formula & theory & interfacial work of separation [J m⁻²] & minimum interfacial distance [angstrom] & ΔΦ (Nb$_{3}$S$_{4}$ relative to Cu$_{6}$Sn$_{5}$) [eV] \\
\hline
P63/m Nb3S4(10-10) on C2/c Cu6Sn5(110) & r2SCAN+rVV10 & 1.56 & 2.25 & -0.768 \\